Simulation summary

Calculations on the aqueous conversion of [Fe(H2P2O7)(H2O)4]⁺ (octahedral, sextet, ligand bound by 2 phosphoryl O, protonated at phosphoryl O ×2) to [Fe(H2P2O7)(H2O)5]⁺ (octahedral, sextet, ligand bound by 1 phosphoryl O, protonated at phosphoryl O ×2) (balanced by liquid water; ligand, in any protonation state: pyrophosphate) with ωB97M-V/SMD//B3LYP-D4 with no outer waters (remark: not checked against measurements) yield a standard-state Gibbs free energy change (25 °C) of 13.0 kJ mol⁻¹.
With RPBE on rescaled r2SCAN geometries, we obtain for a substrate-free layer, 0.19 nm thick, parallel to the (100) plane of intermetallic Mo3Al (Pm-3n, #223) (1 atomic layer, both faces Al/Mo-terminated, 300 K, current along the more conductive in-plane <100> axis) (remark: not checked against measurements; functionals differ widely on its moments; very sensitive to the Fermi level) a G_ball/W of 4.54 G₀/nm, a G_ballistic/A of 1.88 ×10¹⁵ S/m², a ballistic conductance per area normalized to the bulk value of 3.33, a ratio of electrical conductivity to that of the bulk for a common constant relaxation time of 6.90 and a fraction of the ballistic conductance carried by the more conductive spin channel of 50 %.
Calculations on the reaction MoO2Br2 → MoO2Br* + Br* on bare Pt(111) (1.07 nm² cell, gas at 10 Pa) with transition-state theory on rev-vdW-DF2//r2SCAN+rVV10 (remark: this method missed its lab check on sticking probabilities; its electronic state is in doubt; the adsorbed molecule has a nearly broken bond) yield an Arrhenius activation energy of the reaction from the adsorbed state at 250 °C of 0.78 eV, a log10 of the rate constant from the adsorbed state in s⁻¹ at 250 °C of 5.2 and a log10 of forward reaction events per site per second at 250 °C, disregarding the reverse reaction of 4.1.
With DFT-r2SCAN, we obtain for the vacancy-Hf pair (V_O–Hf_Si) in α-quartz silica (P3221, #154) (net spin 0 μB at charge 0 and 1 μB at charge -1) (remark: the same atoms are lower as another defect; such barriers missed their lab check, and real ones can be far lower) a classical electron capture barrier at charge 0 from the configuration coordinate diagram of 0.07 eV and a Marcus activation energy for electron capture by the defect in charge state 0 of 0.07 eV.
Calculations on RuO4 adsorbed on a full inhibitor layer of methanesulfonic acid (bound by MeSO3H → CH3SO3* + ½ H2; 5.4 per nm²) on clean copper (111) surface (1.48 nm² cell) with r2SCAN+rVV10 (remark: the adsorbed precursor has a lower state, perhaps behind a barrier; the adsorbed precursor is ionized, so this holds only at about one per cell; the inhibitors move aside, over an unknown barrier; the reference layer relaxed to a lower form) yield a d(O_mol···H_inh), shortest of 2.33 Å, a height of the precursor's Ru relative to the undisturbed layer's topmost non-H atom of 2.6 Å and a sum of the Bader net atomic charges over the adsorbed molecule of -0.43 e.
Calculations on the aqueous oxidation of the Si-Si bond of Si(OH)-Si across the dimer of a nine-atom cage cut from Si(100) and capped with H (a cluster model of silicon) by HO2⁻ (3 further explicit waters, etchant at 1 mol/L, multistep oxidation) with ωB97M-V/C-PCM//B3LYP-D4 (remark: this method missed its lab check; the change with temperature is unreliable) yield a log10 k (Eyring, per bond, k in s⁻¹, 80 °C, 1 M etchant) of 7.6.
With HSE06 on r2SCAN+rVV10 geometries, we obtain for the polar Pca2₁ phase of ZrO2 with 3.12 cat.% Ca and compensating vacancies on 1.56% of O sites (clamped to the polar phase's (111) plane at +1% biaxial strain, in its own lowest orientation, one quasi-random Zr31CaO63 cell) (remark: not checked against measurements) an energy difference from the polar Pca2_1 film, E − E_film(Pca2_1) of 0.0 meV per formula unit.
With DFT (LDA), we obtain for zinc-blende-type GaN alloyed with Mg and Nb at cation fractions of 8.33% and 4.17%, respectively (stress-free, one quasi-random Ga42Mg4Nb2N48 cell) (remark: not checked against measurements) an E − Ewz of 51.0 meV per formula unit.
With DFT-r2SCAN, we obtain for an O atom (bonded to 1 In, 1 Ga and 1 Zn; 3.79 Å from the defect) at interstitial H (charge +1; as a hydroxyl; nearest metals Ga at 2.4 Å, Zn at 2.5 Å, Ga at 3.2 Å, In at 3.3 Å and In at 3.6 Å) in a-InGaZnO (In:Ga:Zn = 1:1:2) (remark: such values missed their lab check; a learned potential made the glass) a ¹⁷O quadrupolar coupling constant C_Q of 3.91 MHz and an asymmetry parameter of the nuclear quadrupole interaction of 0.08.
Calculations on N2 adsorbed on the Al-terminated Al3Ti(110) surface with rev-vdW-DF2 yield a ΔE_ZPE upon adsorption of 0.04 eV, a q_Bader(ads) of -2.83 e, an adsorption-induced work function change at a coverage of one adsorbate per 1.4 nm² of 0.00 eV and a highest harmonic vibrational frequency of the adsorbate of 807 cm⁻¹.
With HSE06+rVV10 on r2SCAN+rVV10 geometries, we obtain for one Li atom on free-standing monolayer h-BN with a six-atom hole (one ring) whose 6 rim atoms each carry one H (where it lands, in a periodic sheet of 72 atoms) an energy of the highest occupied state referenced to the atom-side vacuum level of -2.93 eV and a bottom empty electronic level, measured from the vacuum level on the side where the atom sits of -1.79 eV.
With r2SCAN on r2SCAN+rVV10 geometries, we obtain for an F atom (in F2N; bonded to N; accepting an H bond from O) of reacted NF3 (split into F2N (on Ti) and F (on Ti)) on (111) face of TiN with a full O adlayer, one-third H-capped, occupying the positions of the missing next N layer (coverage 1.08 per nm²) (remark: an idealized termination; other products may be lower) a ground-state QTAIM charge of F of -0.37 e, a Bader atomic charge q(F) in the core-hole final state, hole charge counted of 0.11 e and a Bader electron gain ΔN of the adsorbate in response to core ionization (overestimates the transferred charge) of 0.70.
With PBE0-D3(BJ)//ωB97X-D3(BJ), we obtain for gaseous RuH(PF3) (name: hydrido(trifluorophosphine)ruthenium) (remark: not checked against measurements) an ionisation energy (vertical) of 8.09 eV, an ionization energy (adiabatic) of 7.77 eV, a VEA of 0.82 eV, an adiabatic electron affinity of 1.17 eV and an E(neutral) − E(anion) at the anion's equilibrium geometry of 2.12 eV.
With r2SCAN+rVV10, we obtain for O in place of N at the 180° domain wall on (10-10) in wurtzite AlN (the zigzag inversion boundary IDB*, at +2% biaxial strain across the polar axis, charge +1, one defect per 93 Å² of wall) (remark: not checked against measurements; uncorrected for its images' field, which can attract the wall) an energy of attraction between the defect and the domain wall (negative if they repel) of 0.116 eV and an absolute energy difference between the two domains of 0.000 eV.
Calculations on H_i in a-In-Ga-O (In:Ga = 1:1) (charge +1, as a hydroxyl whose O is bonded to Ga at 1.89 Å, In at 2.16 Å, In at 2.61 Å, with the next O 1.44 Å from H) with DFT-r2SCAN (remark: a learned potential made the glass; this method's wavenumbers just missed their lab check) yield a harmonic vibrational frequency of the O-H stretch of 2301 cm⁻¹, a R_O-H of 1.040 Å and a Bader atomic charge of H of 0.64 e.
Calculations on the gas-phase dissociation MoO2(OMe)2⁻ → MoO2(OMe) + OCH3⁻ with ωB97M-V//ωB97X-D3(BJ) (remark: not checked against measurements) yield an energy change on dissociation at 0 K of 4.03 eV.
Calculations on the Li-F pair (Li_Ga–F_O) in β-gallium oxide (C2/m, #12) (in its lowest form at each charge) with DFT-HSE06 (remark: the supercell may bias an open shell's anisotropy; not checked against measurements) yield a thermodynamic transition level ε(+1/0) relative to the valence band maximum at a hydrostatic volumetric strain of -1.5% of 1.042 eV, a thermodynamic transition level ε(+1/0) relative to the valence band maximum at a hydrostatic volumetric strain of +1.5% of 1.095 eV, an ε(+1/0) − E_VBM at -2% biaxial (001) strain of 0.979 eV, an ε(+1/0) − E_VBM at +2% biaxial (001) strain of 1.098 eV, a (+1/0) charge transition level above the VBM at -1% strain under uniaxial stress along [100] of 1.035 eV and a (+1/0) charge transition level above the VBM at +1% strain under uniaxial stress along [100] of 1.103 eV.
With HSE06-D3//r2SCAN+rVV10, we obtain for HF adsorption on GaN(0001) with F coverage of three quarters relative to the top Ga atoms (coverage 0.95 per nm², intact) (remark: not checked against measurements; partly dissociated, with a bond stretched by over 18%; the slab has an unscreened polarization field; a bond of the surface opens) a binding energy to the surface (negative if bound) of -1.16 eV.
With HSE06 on r2SCAN geometries, we obtain for an O atom (bonded to 2 In and 1 Ga; 3.19 Å from the defect) at an O vacancy (charge 0; the missing O was bonded to 3 In; nearest metals In at 1.4 Å, In at 2.1 Å, In at 2.2 Å, In at 3.2 Å and In at 3.6 Å) in amorphous In-Ga-Zn oxide (In:Ga:Zn = 10:1:1) (remark: such values missed their lab check; a learned potential made the glass) a ¹⁷O quadrupolar coupling constant C_Q of 4.88 MHz.
Calculations on the 8-formula-unit SrTiO3 perovskite supercell with 4 Ca substituted for Sr (one quasi-random cell, (001) film clamped to the lattice of SrRuO3, space group Pm, pseudocubic axes a ≤ b, single domain at 0 K and fixed strain) with DFT (LDA) (remark: the same calculation in r2SCAN+rVV10 missed its lab check; the perovskite cell's tilts and polarity may come from its cation order; for one orientation of the dopants; the cell is polar, so this may be a frozen ferroelectric's response; omits the quantum motion that keeps real SrTiO3 non-polar) yield a smallest principal static dielectric constant εs,min of 37.2, a median eigenvalue of the static permittivity tensor εs of 81.0 and an ε_static (largest eigenvalue) of 164.
With RPBE//rev-vdW-DF2, we obtain for the surface reaction SiClI3* → SiI3* + Cl* on the Si-terminated PtSi(011) surface (axes b < a < c) (remark: the path may rise further; it probably has a faster way to split; only an estimate, as no saddle converged) a saddle-point energy with respect to the gaseous reactant of 0.42 eV.
Calculations on an isolated neutral P–Ge atom pair (lowest electronic state found, relative to the separate atoms) with scalar-relativistic Hartree-Fock (remark: not checked against measurements) yield an interatomic potential at 1.1 Å of 50.74 eV, an interatomic potential at 1.2 Å of 33.64 eV, an interatomic potential at 1.3 Å of 21.76 eV, an interatomic potential at 1.4 Å of 13.52 eV, an interatomic potential at 1.5 Å of 7.910 eV and an interatomic potential at 1.6 Å of 4.223 eV.
Calculations on the gas-phase protolysis GaF3 + HCl → GaClF2 + HF with ωB97X-D3(BJ) yield an entropy of reaction at 298 K and 1 bar of 6.9 J/(mol K) and a ZPE correction to ΔH_rxn of 4.5 kJ mol⁻¹.
Calculations on an isolated pair of neutral Kr and Sb atoms (lowest electronic state found, relative to the separate atoms) with scalar-relativistic r2SCAN (remark: not checked against measurements) yield an interatomic potential at 3.5 Å of 0.091 eV and an interatomic potential at 3.75 Å of 0.032 eV.
With scalar-relativistic Hartree-Fock, we obtain for an isolated neutral Y–Pb atom pair (lowest electronic state found, head-on collision, by centre-of-mass energy) (remark: not checked against measurements) a minimum internuclear distance at a collision energy of 300 eV of 0.994 Å, a minimum internuclear distance at a collision energy of 1000 eV of 0.739 Å and a minimum internuclear distance at a collision energy of 3000 eV of 0.535 Å.
Calculations on one NH3 molecule in a-C:H with 36 at.% H (modeled as C96H54) (at one cell's bottleneck, in a ring of 17 C atoms, centred 1.54 Å from the nearest atom of the undisturbed glass, closest contact H to H 1.67 Å) with transition-state theory on r2SCAN+rVV10 (remark: not checked against measurements; the glass is a bond-switching model; for the intact gas, which may also react with the glass; uncertain by an order of magnitude or more; a real film may be far more permeable) yield a decadic logarithm of the gas permeability coefficient in mol·m⁻¹·s⁻¹·Pa⁻¹ for that cell at infinite dilution and 200 °C of -36.0 and a decadic logarithm of the gas permeability coefficient in mol·m⁻¹·s⁻¹·Pa⁻¹ for that cell at infinite dilution and 400 °C of -29.9.
Calculations on an O atom (bonded to 2 In and 2 Zn; to 2 In, 1 Ga and 1 Zn without the defect; 2.95 Å from the defect) at an O vacancy (charge +2; the missing O was bonded to 3 In and 1 Zn; nearest metals In at 2.4 Å, In at 2.6 Å, Zn at 2.6 Å, In at 2.7 Å and In at 3.3 Å) in a-InGaZnO (In:Ga:Zn = 4:1:1) with HSE06 on r2SCAN geometries (remark: such values missed their lab check; a learned potential made the glass) yield a ¹⁷O quadrupolar coupling constant C_Q of 3.59 MHz.
With ωB97M-V//ωB97X-D3(BJ), we obtain for the homogeneous gas-phase silylation step Si(OCH3)4 + Si2H6 → CH3OSi(OCH3)(SiH3)OCH3 + SiH3OCH3 an Eckart tunneling correction factor for the highest transition state at 100 °C of 1, an Eckart tunneling correction factor for the highest transition state at 200 °C of 1, an Eckart tunneling correction factor for the highest transition state at 300 °C of 1 and an Eckart tunneling correction factor for the highest transition state at 400 °C of 1.
Calculations on a Ru dopant on a Ta site (Ru_Ta) in anosovite-type tantalum(V) nitride (on the 8f site with 6 N neighbours at a mean 2.09 Å) with DD-RSH-CAM (remark: a further charge may be stable) yield a most positive thermodynamically stable charge state of 3 e and a lowest charge state that is stable of -2 e.
Calculations on a vacancy of Si in 3C-SiC (F-43m) (net spin 1 μB at charge +1 and 0 μB at charge 0) with DFT-HSE06 (remark: the same atoms are lower as another defect; may be a broken-symmetry spin state; the spin is unsure) yield a mass-weighted atomic displacement between the relaxed +1 and 0 charge states of 0.62 amu^½ Å and a largest shift in atomic position between the relaxed +1 and 0 charge states of 0.10 Å.
Calculations on RuCp2 adsorbed on Ge(100)-(2×1), with one OH and one H on each dimer, and every OH on the same side of the row (coverage 0.78 per nm², intact) with HSE06-D3//r2SCAN+rVV10 (remark: not checked against measurements) yield a binding energy to the surface (negative if bound) of -0.72 eV.
With LC-ωPBE-D3(BJ)/SMD//B3LYP-D4, we obtain for the aqueous reaction SiH2(CH3)(SiH2OH) + H2O → SiH3(CH3) + SiH2(OH)2 (undissociated molecules at 1 mol/L in pure water, no explicit solvent) (remark: checked against only a few measurements) a reaction free energy at 25 °C of -107.6 kJ mol⁻¹.